Calculations on Pt interstitial in a-Ru80P20 (geometry-optimized from the largest cavities, site average) with PBEsol on r2SCAN geometries (remark: not checked against measurements; a learned potential made the glass) yield a solution energy (against bulk Pt) of 0.83 eV and a solution energy at the easiest hop's saddle (against bulk Pt) of 2.14 eV.
With DD-PBE0 on HSE06 geometries, we obtain for the N_O–Y_Hf center in ordered Hf0.5Zr0.5O2 (space group Pc) (polar orthorhombic phase, Hf and Zr in alternate (001) planes, charge +3, spin 1/2, on the O site with 2 Hf and 1 Zr at a mean 2.11 Å, about C1 symmetry, nucleus: Zr with 6 O at 1.99 to 2.24 Å and 1 N at 2.26 Å, 2.26 Å from the atom with the most spin) a quadrupole coupling eQVzz/h of ⁹¹Zr of 55.3 MHz and a net spin on the atom (in its Voronoi cell) of 0.020 electrons.
Calculations on an O atom (neighbours In at 2.03 Å (which has 6 O), In at 2.05 Å (6 O), In at 2.10 Å (6 O)) in a-In–Ga–Zn–O with cation ratio In:Ga:Zn = 3:1:1 (sample 8, generated by quenching, no defect introduced) with LAK ΔSCF on r2SCAN geometries (remark: not checked against measurements; a learned potential made the glass) yield a core-level O 1s binding-energy shift (relative to its element's mean in the defect-free film) of -0.61 eV.
With r2SCAN with HSE06 band edges, we obtain for the point defect Pt_Al in ordered Sc0.125Al0.875N (space group Cm) (alloy with ordered site occupancy, 2a crystallographic site with 4 adjacent nitrogen atoms, 1.91 Å away on average) (remark: spin-orbit coupling matters here, and is left out; less sure for a partly filled d or f shell; an unsure finite-size correction; the host's gap may be too narrow) a transition level above valence band (-2/-3) of 4.06 eV and a transition level below conduction band (-2/-3) of 1.28 eV.
Calculations on the N_As–Si_Ga center in GaAs (gallium arsenide) (charge 0, spin 1/2, about Cs symmetry, nucleus: As with 1 Si at 2.45 Å and 3 Ga at 2.48 to 2.51 Å, 2.45 Å from the atom with the most spin, mean of 2 alike) with DD-PBE0 on HSE06 geometries (remark: this charge is never the stable one; probably depends on the cell's size) yield a quadrupole coupling eQVzz/h of ⁷⁵As of 64.1 MHz and a net spin on the atom (in its Voronoi cell) of 0.027 electrons.
Calculations on InAs (indium arsenide) (space group F-43m) (sheared along [110] on (001), cell otherwise free to relax) with r2SCAN yield a true shear stress (at 21% shear strain) of 6.75 GPa, a true shear stress (at 24.5% shear strain) of 7.38 GPa, a true shear stress (at 28% shear strain) of 7.81 GPa, a true shear stress (at 31.5% shear strain) of 7.97 GPa, a true shear stress (at 35% shear strain) of 7.84 GPa and a true shear stress (at 38.5% shear strain) of 2.28 GPa.
With HSE06 + transition-state theory with a kT/h prefactor, we obtain for an O vacancy near the interface of Al-doped HfO2/SiO2 on Si(001) (2.3 Å into the amorphous SiO2 from interface 2, the first interface of SiO2 with HfO2, total charge 0, reaction: Si-Si + H2 → Si-H + H-Si) (remark: one path at one site in one model; an end point may not be fully relaxed; not checked against measurements) a log10 of the zero-point-corrected reverse rate per second (at 125 °C) of -20.8 and a log10 of the zero-point-corrected reverse rate per second (at 400 °C) of -6.8.
Calculations on a Zn atom (bonded to 4 O; 3.42 Å from the defect) (the higher in coupling of 2 such) at an O vacancy with one H 2.5 Å away (charge -1; as H on metal; the missing O was bonded to 1 Ga and 2 Zn; the metals nearest to the vacant site are Zn at 1.3 Å, Ga at 1.7 Å, Ga at 2.8 Å, Zn at 2.9 Å and Zn at 3.4 Å) in a-In–Ga–Zn–O with cation ratio In:Ga:Zn = 1:3:6 with r2SCAN (remark: such values missed their lab check; a learned potential made the glass; metals trap two of the electrons, and in HSE06 such forms are almost never as stable as charge +1) yield a quadrupole coupling C_Q of ⁶⁷Zn of 21.2 MHz and a field-gradient asymmetry η of 0.31.
Calculations on a Si atom (bonded to 1 H at 1.74 Å and 4 C at 1.89 to 1.95 Å; bonded to the added H; 4.7 Å into the 4H-SiC from the interface) at interstitial H (charge -1; 5.5 Å into the 4H-SiC from the interface) in a stack of SiO2-covered 4H-SiC(1-100) with PBEsol ΔSCF on HSE06 geometries (remark: atoms' shifts narrowly missed their lab check; one small model of the interface; the frozen core made Si's shifts 12% too large in test molecules) yield a core-level Si 2p binding-energy shift (relative to the same atom without the defect) of -0.60 eV, an initial-state part of the Si 2p shift (relative to the same atom without the defect) of -0.54 eV and a final-state (screening) part of the Si 2p shift (relative to the same atom without the defect) of -0.06 eV.
Calculations on a Zn atom (bonded to 5 O; 3.39 Å from the defect) at an O vacancy (charge +2; the missing O was bonded to 1 In and 2 Zn; nearest metals Zn at 2.0 Å, In at 2.2 Å, Zn at 2.4 Å, Ga at 2.7 Å and Ga at 2.7 Å) in InGaZnO4 (amorphous) with HSE06 on r2SCAN geometries (remark: such values missed their lab check; a learned potential made the glass) yield a quadrupole coupling C_Q of ⁶⁷Zn of 19.9 MHz.
Calculations on the uncharged aqueous species [Sn(C6H4O2)2(H2O)2] (distorted octahedral, singlet, ligand bound by 4 phenolic O; ligand, in any protonation state: catecholate) with B3LYP-D4/C-PCM with no outer waters yield a O-H bond length of the most positive H of 0.974 Å, a zero-point energy of 589.1 kJ/mol and a coordination number of Sn of 6.
Calculations on the reactant complex of the gas-phase ligand exchange ZrH2Cl2 + AlH3 → ZrH3Cl + AlH2Cl (singlet) with ωB97X-D3(BJ) yield a Al-Cl distance (bond that the reaction forms) of 4.25 Å and a Al-Cl Mayer bond order (bond that the reaction forms) of 0.00.
With rev-vdW-DF2, we obtain for the band of the Si-H stretch of SiH bonded to three Si (2 modes per cell) at the reacting site after the step Ga(CH3)3(g) → Ga(CH3)2* + CH3* (at two bonded surface atoms (bare Si and bare Si)) on otherwise H-covered Si(110) (1.3 nm² cell) (remark: the product may have lower forms) a mean length of the stretching bonds of 1.511 Å.
Calculations on polar Pca2₁ HfO2 containing Gd on 6.25% of cation sites together with compensating O-site vacancies on 1.56% of O sites (Hf30Gd2O63 SQS (one configuration), (001) film strained biaxially by +3%, collective polarization reversal, o-t-o path) with PBEsol (remark: not checked against measurements) yield an energy of the reversed state relative to the start, with the dopants left in place of 17.7 meV per formula unit and a spontaneous polarization (half the charge switched along c) of 37.5 μC/cm².
Calculations on a vanadium interstitial defect in Ta2C (tantalum carbide) (space group P-3m1) with r2SCAN (remark: not checked against measurements) yield a solution energy (against bulk V) of 5.69 eV.
Calculations on an ordered monolayer of the thiol C11H24OS (R-SH → RS* + H*, R = 11-hydroxyundecyl, H* on a surface anion) on bare wurtzite ZnO(10-10) with r2SCAN+rVV10 on rev-vdW-DF2 geometries (remark: this kind of calculation missed its lab check) yield a packing density with the lowest energy per molecule (out of 2.98, 3.98 and 4.47) of 2.98 molecules/nm².